DFT results

Formula, Space group, System, Method, Remark, Result
CaAuZn3, -, "(100) film, about 8 Å thick", optB88-vdW, -, work function Φ 3.8 eV
tetragonal Au2 Ge2 La1, I4/mmm, "neutral missing lanthanum atom, 25-atom supercell, referenced to the pure elements", HSE06, doubtful: it includes the strain energy of another functional's geometry, defect formation enthalpy ΔHf 4.6 eV
tetragonal Al2 Mo5 Ti1, P-4m2, -, r2SCAN+SOC, doubtful: it includes the strain energy of another functional's geometry, formation energy -0.3 eV atom⁻¹
rhombohedral BaTiO3, -, "rubidium substitutional on barium, site fraction 1/9", LDA, "doubtful: the moment doesn't fit the electron count, so bands are partly filled on this k-mesh", net spin magnetization integrated over the cell 0.860 μB; largest atomic spin magnetic moment 0.035 μB